Calculated properties

r²SCAN on r²SCAN+rVV10 geometries gives a surface Ru atom (bonded to 9 Ru, and to 2 O of the adsorbate; 1.3 Å below the adsorbate-free surface's top heavy atom) beside intact adsorbed RuO4 on O(2×2)/Ru(0001) surface with hcp-site O at 1/4 ML coverage (0.99 nm⁻² coverage) (remark: partly dissociated, with a bond stretched by over 18%; at best metastable, as a reacted form is lower) a ground-state QTAIM charge of Ru of 0.33 e and a Ru Bader charge (core-hole state, incl. hole charge) of 0.00 e.